compound & space group & functional & magnetic moment per atom [Bohr magnetons per atom] \\
\hline
GdPtSn2 & P4/mmm & WC & 1.74 \\
BePr3PSe4 & P-43m & DFT-r2SCAN & 0.67 \\